1. substitutional defect S_Te in an unsupported 2H-WTe₂ sheet one monolayer thick: r2SCAN+rVV10 favored charge state with the Fermi energy at the gap centre 0.00 e